First-principles data

According to r2SCAN meta-GGA, an O atom (bonded to 1 In, 1 Ga and 1 Zn; 3.16 Å from the defect) at interstitial H (charge -1; as H on metal; nearest metals Zn at 1.6 Å, Zn at 1.7 Å, Ga at 2.7 Å, Zn at 3.1 Å and In at 3.1 Å) in low-density a-InGaZnO4 model with ρ = 5.24 g·cm⁻³ (remark: such values missed their lab check; a learned potential made the glass; usually not the lowest form at this charge) has a C_Q (e²qQ/h) of ¹⁷O of 3.58 MHz and a ηQ of 0.86.